Simulation summary

Crystal  Space group  Case  Theory  Calculated smallest direct gap [eV]
AlPb2TaO6  Fm-3m, cubic  lattice fixed to that of ScPb2TaO6  rSCAN  3.183
HfSSe  P2/m, monoclinic  uniaxial strain ∥ [001]: +1%, transverse dimensions constant  PBE+D3(BJ)  0.666